{"formula": "gas-phase reaction GaHMe2 → GaHMe + Me", "xc": "ωB97M-V//PBE0-D3(BJ)", "remark": "not checked against measurements", "bond strength as the dissociation enthalpy at T = 298 K [kJ mol⁻¹]": 317.1, "reaction free energy at 298 K and 1 bar [kJ mol⁻¹]": 271, "reaction free energy at 500 K and 1 bar [kJ mol⁻¹]": 238, "reaction free energy at 700 K and 1 bar [kJ mol⁻¹]": 206}
{"formula": "gas-phase reaction W(NtBu)2(OEt)2 → W(NtBu)2(OEt) + OEt", "xc": "r2SCAN-D4//PBE0-D3(BJ)", "remark": "not checked against measurements", "bond strength as the dissociation enthalpy at T = 298 K [kJ mol⁻¹]": 412.5}
{"formula": "gas-phase reaction Zn(NMe2)(OH) → Zn(NMe2) + OH", "xc": "ωB97M(2)//PBE0-D3(BJ)", "remark": "not checked against measurements", "bond strength as the dissociation enthalpy at T = 298 K [kJ mol⁻¹]": 424.7}
{"formula": "gas-phase reaction SbMe2(NiPr2) → SbMe2 + NiPr2", "xc": "CCSD(T)//PBE0-D3(BJ)", "remark": "not checked against measurements", "bond strength as the dissociation enthalpy at T = 298 K [kJ mol⁻¹]": 219.3}
{"formula": "gas-phase reaction In(guan) → In + guan", "case": "guan: N,N'-diisopropyl-2-dimethylamidoguanidinato", "xc": "PBE0-D3(BJ)", "remark": "not checked against measurements; spin-orbit coupling is treated only roughly", "bond strength as the dissociation enthalpy at T = 298 K [kJ mol⁻¹]": 306.7, "molar reaction entropy Δ_rS_m at 298 K and 1 bar [J/(mol K)]": 139}
{"formula": "the gas-phase reaction GaCp → Ga + Cp", "xc": "ωB97M-V//PBE0-D3(BJ)", "remark": "not checked against measurements", "bond strength as the dissociation enthalpy at T = 298 K [kJ mol⁻¹]": 350.2, "reaction free energy at 298 K and 1 bar [kJ mol⁻¹]": 305, "reaction free energy at 500 K and 1 bar [kJ mol⁻¹]": 275, "reaction free energy at 700 K and 1 bar [kJ mol⁻¹]": 244}
{"formula": "gas-phase reaction Cr(nacnac)3 → Cr(nacnac)2 + nacnac", "case": "nacnac: N,N'-dimethyl-2,4-pentanediiminato", "xc": "ωB97M(2)//PBE0-D3(BJ)", "remark": "not checked against measurements", "bond strength as the dissociation enthalpy at T = 298 K [kJ mol⁻¹]": 320.9}
{"formula": "the gas-phase reaction Ru(allyl)2 → Ru(allyl) + allyl", "xc": "ωB97M(2)//PBE0-D3(BJ)", "remark": "not checked against measurements; a ground state's spin is unsure", "bond strength as the dissociation enthalpy at T = 298 K [kJ mol⁻¹]": 343.4}